Computed values

ErTiSi (P4/nmm), (100) surface, 4.0 Å film by DFT (PBEsol) → magnetization M 1.1 μB/atom
hexagonal YRu6As4 (P-6m2), Pb_As defect (9-fold site), sublattice concentration 1/12 by r2SCAN meta-GGA → cell parameter a 7.198 Å, length of lattice vector c 3.848 Å, ⟨d⟩ from the doped site to its 9 NNs 2.673 Å, relative change in volume per atom 2.480 %
(100)-oriented monoclinic Ba2CoB2O6 surface (C2/m), thickness t = 8.3 Å by r2SCAN meta-GGA (remark: not the ground state) → E_surf 0.7 J m-2
InAl6Sb7 (R3m), neutral Al vacancy (site 6 of 6), 42-atom cell by r2SCAN meta-GGA (remark: doubtful: the moment doesn't fit the electron count, so bands are partly filled on this k-mesh) → total spin magnetic moment of the cell 1.667 μB, highest spin moment of any atom 0.190 μB
monoclinic AuCu7Sn8 (P2/m), neutral H_i defect, supercell of 32 atoms by r2SCAN meta-GGA → density of electronic states g(E) within roughly 0.4 eV on either side of the Fermi level 0.310 states/eV per atom
tetragonal Pt8Sb (I4/mmm), neutral V_Pt defect (next to 11 Pt and 1 Sb), supercell of 27 atoms by r2SCAN meta-GGA → average displacement of first-nearest-neighbor atoms away from the defect site -0.064 Å, greatest distance moved by any host atom 0.146 Å
tetragonal ZnV2O4 (I41/amd), Pb_V defect, sublattice concentration 1/8 by DFT-LDA → density of electronic states g(E) within roughly 0.4 eV on either side of the Fermi level 0.444 states/eV per atom, spin polarisation of the electronic states near the Fermi level 38.84 %, highest spin moment of any atom 1.485 μB
monoclinic Hg7Se2Te5 (Cm), neutral V_Se defect (site 1 of 2), 42-atom simulation cell, with respect to the elemental phases by MACE-MPA-0+D3(BJ) (machine-learned potential) → energy of formation 1.1 eV
(110)-oriented B2 USb surface, thickness t = 10.4 Å by MGGAC → magnetization M 1.5 μB/atom
Ru2Rh2NiAl5, (110) film, thickness ≈ 8 Å, Ir substituted for the outermost Ru by DFT (PBEsol) → calculated energy gap 0.0 eV
AuSn, (110) film, thickness ≈ 15 Å by r2SCAN meta-GGA → WF 4.3 eV
UMoC2 (Pnma), (001) surface, 11.0 Å film by SG4 (remark: doubtful: it includes the strain energy of another functional's geometry) → E_surf 3.4 J m-2